compound & space group & functional & remark & net spin moment [Bohr magnetons per atom] & measured \\
\hline
TiVCl$_4$ & #10 & r²SCAN+U+rVV10 & the magnetic order is undecided & 0.17 & - \\
Ta$_3$C$_2$N & #156 & r²SCAN & - & 0.00 & - \\
UAsN & P4/nmm & GGA-PBEsol & - & 0.53 & - \\
Cs2BaPbF6 & R3 & r²SCAN & - & 0.00 & - \\
CaCo$_2$SiAs & #123 & r²SCAN & - & 0.00 & - \\
NaF & #63 & r²SCAN & - & 0.00 & - \\
ScTa$_3$Os$_2$Pt$_2$ & #123 & GGA-PBE & - & 0.00 & - \\
Fe$_2$O$_3$ & #58 & r²SCAN+U & - & 0.00 & Fe2O3 (phase not stated): saturation moment per atom 0.48 μB (saturation moment at 0 K, printed per Fe atom, ferromagnetic form) \\
Gd(NH$_2$)$_3$ & #176 & r²SCAN+rVV10 & the magnetic order is undecided & 0.70 & - \\
Cs$_2$CdBr$_4$ & #40 & GGA-PBE & - & 0.00 & - \\
LiVO$_2$ & #12 & r²SCAN & - & 0.00 & - \\
PdAu$_2$Bi$_3$ & #182 & r²SCAN & - & 0.00 & - \\